{"compound": "Sr4ZnCd", "space_group": "P4/nmm", "method": "PET-MAD-S 1.6 (machine-learned potential)", "energy of formation [eV per atom]": -0.17}
{"compound": "TiNb3CN3", "space_group": "P3m1", "method": "PET-OMAD-S (machine-learned potential)", "energy of formation [eV per atom]": -1.17}
{"compound": "HfMo7", "space_group": "P4/mmm", "method": "MACE-MPA-0 (machine-learned potential)", "energy of formation [eV per atom]": -0.05}
{"compound": "CSn4", "space_group": "I4_1/amd", "method": "vdW-DF3-opt2", "remark": "doubtful: it includes the strain energy of another functional's geometry", "energy of formation [eV per atom]": 0.62}